Within HSE03, Se-site Nb (Nb_{Se}) in MgSeO4 (Cmcm) (1 out of 6) is found to have a calculated widest DOS gap near the Fermi level EF of 3.734 eV, a calculated HOMO-LUMO energy gap ΔEHL of 0.436 eV, a net spin magnetic moment per cell of 1 μ_B and a maximum spin magnetic moment on a single atom of 0.361 μ_B. The (010) surface of ordered Mg0.75Zn0.25O (C2/m) (4.5 Å thin film) was studied in rigid-ion Morse (force field), where its surface energy equals 2.03 J m⁻². Nd2SbO2 (I4/mmm) was studied in PBE, where its average DOS within approximately ±0.2 eV of the Fermi level equals 1.864 states/eV per atom, its DOS spin polarization near EF equals 91.25 % and its maximum spin magnetic moment on a single atom equals 2.898 μ_B. ZnSiN2 (R3m) was studied in PET-OMat-S+D3(BJ) (machine-learned potential), where its average volume per atom equals 10.5 Å3/atom. The (100) surface of Ta2BaO6 (Pbam) (6.1 Å thin film) was studied in HSE06@PBE, where its calculated band-gap energy equals 4.77 eV. Experimentally, bulk Ta2BaO6 (orthorhombic) has a band gap of 4.1 eV. The (110) surface of zinc-blende Si0.5Ge0.5 (F-43m) (11.8 Å film with H-terminated surfaces) was studied in HSE06@PBE, where its calculated direct gap Eg,dir equals 1.576 eV. Within revPBE, the (111) surface of In3La (Pm-3m) (8.1 Å thin film) (remark: doubtful: it includes the strain energy of another functional's geometry) is found to have a surface energy of 0.64 J m⁻². Within r2SCAN, the (001) surface of IrTe2 (C2/m) (9.0 Å thin film) (remark: doubtful: it includes the strain energy of another functional's geometry) is found to have a surface energy of 0.82 J m⁻². Within PET-MAD-S 1.6 (machine-learned potential), Na2PdH4 (I4/mmm) is found to have a formation energy of -0.29 eV atom⁻¹. The (001) surface of ReW2 (Fmmm) (6.6 Å thin film) was studied in EAM (force field), where its surface energy equals 2.50 J m⁻². Within PBEsol, a neutral vacant Si site (Va_{Si}) (site 3 of 3) in ordered Sn0.25Ge0.375Si0.375 (P1) (vs. pure elements, 32 atoms/cell) (remark: doubtful: it includes the strain energy of another functional's geometry) is found to have a defect formation enthalpy ΔHf of 2.09 eV. Within PBE+D3(BJ), the (110) surface of cubic InN (10.7 Å thin film) is found to have an EA of 4.76 eV. In the lab, InN (P63mc) shows an electron affinity of 5.8 eV. ordered Mg0.5Cd0.5O (P3m1) was studied in AM05, where its effective mass of electrons equals 0.19 m₀. Within PBE+D4, a neutral vacant O site (Va_{O}) (site 4 of 5) in ordered Mg0.2Zn0.8O (R3m) (vs. pure elements, 30 atoms/cell) (remark: doubtful: it includes the strain energy of another functional's geometry) is found to have a defect formation enthalpy ΔHf of 3.83 eV. Within PBE+D3(BJ), Te-site Br (Br_{Te}) (site 2 of 4) in Sb2SeTe2 (P1) (1 out of 12) (remark: doubtful) is found to have an energy of substitution of -0.41 eV. Within r2SCAN, Nb3TiZr2 (P-6m2) is found to have an average DOS within approximately ±0.4 eV of the Fermi level of 1.247 states/eV per atom. N-site C (C_{N}) (site 2 of 7) in Al4B4N7As (Pm) (dopant: C, 14.3%) was studied in r2SCAN+rVV10, where its average DOS within approximately ±0.4 eV of the Fermi level equals 0.029 states/eV per atom. A two-dimensional (2D) nanosheet of PtHfSe3Te (Pm) (2-layer stack) was studied in PBEsol (remark: doubtful), where its workfunction equals 4.57 eV. Zn2HgCdP2BrCl (Cm) was studied in LDA (remark: doubtful), where its reciprocal of the direction-averaged inverse hole effective mass equals 0.606 m₀. LiMg2Sn (Cm) was studied in PBE (remark: doubtful: it includes the strain energy of another functional's geometry), where its formation energy equals -0.12 eV atom⁻¹. Within PBEsol, Sn2GeC (P-4m2) is found to have an average DOS within approximately ±0.4 eV of the Fermi level of 0.205 states/eV per atom and an alloy formation enthalpy from the F-43m parent compounds SnC and SnGe of 241.5 meV atom⁻¹. Within PBEsol, In2SbBi (P21/m) is found to have an average DOS within approximately ±0.2 eV of the Fermi level of 0.274 states/eV per atom. Within PET-OMat-S (machine-learned potential), the (110) surface of Al2NiRu (P4/mmm) (4.2 Å thin film) is found to have a surface energy of 1.96 J m⁻². Within PBEsol, Si-site Sb (Sb_{Si}) (next to 4 Ge) in Ge3Si2C (P3m1) (1 out of 8) is found to have a cell parameter a of 3.758 Å, a lattice parameter c of 9.212 Å, a ⟨d⟩ from the doped site to its 4 NNs of 2.562 Å and a relative variation of the volume per atom of 3.014 %.